First-principles data

optB88-vdW gives ordered InP0.5Sb0.5 (P3m1, No. 156) a lowest optical phonon at the zone centre (negative if imaginary) of 33.50 cm⁻¹.